First-principles data

## KSn2VF8 (space group P-1)
r²SCAN+U+rVV10 shifted to the HSE06 gap results
refractive index in the long-wavelength limit: 1.68
optical permittivity ε_opt: 2.83
index of refraction at 589 nm: 1.71
zero-frequency electronic birefringence Δn(0): 0.131
birefringence (λ = 589 nm): 0.154
νd: 31